First-principles data

compound, symmetry, case, functional, remark, result
monoclinic Ba₄Sn₃Ge₉, Cm, -1.6% strain applied along the [001] axis, HSE03, -, DOS within ~0.4 eV of EF 0.366 states/eV per atom
rhombohedral Ge₄P₅N₃, R3, -, OFR2, -, DOS within ~0.4 eV of EF 0.199 states/eV per atom
monoclinic YIrAgAl₅, C2/m, +1% strain applied along the [010] axis, DFT-PBEsol, -, DOS within ~0.4 eV of EF 0.345 states/eV per atom; strain energy per atom 0.728 meV per atom; longitudinal stress in uniaxial tension (+) or compression (−) 1.156 GPa
Sc3TiAl2O9, P-3m1, -, DFT-r2SCAN, "doubtful: the cells may be in different spin or electronic states, so their differences needn't come from the stated change", DOS within ~0.4 eV of EF 0.405 states/eV per atom
monoclinic Nb₂Pt₂S₆TeSe, Cm, -, DFT-PBEsol, -, DOS within ~0.4 eV of EF 0.390 states/eV per atom
monoclinic La₈As₂Te₄SeS, C2/m, -, DFT-HSE06, -, DOS within ~0.4 eV of EF 0.361 states/eV per atom
SbTeSe4, C2/m, C2/m order, r2SCAN+D3(BJ), -, DOS within ~0.4 eV of EF 0.360 states/eV per atom; energy relative to the C2/c ordering 0.832 meV per atom
monoclinic RuInS₄, P2₁/c, -, DFT-r2SCAN, -, DOS within ~0.4 eV of EF 0.431 states/eV per atom